Computed values

When Ni4V2Ge5 [Ibam] (same cell size and shape as Ti4V2Ge5) is calculated with DFT (r2SCAN), the D(E) averaged from about 0.4 eV below to about 0.4 eV above EF is 0.709 states/eV per atom.
When Ta2Ni12Si7 [P-3] is calculated with HSEsol, the D(E) averaged from about 0.4 eV below to about 0.4 eV above EF is 0.423 states/eV per atom.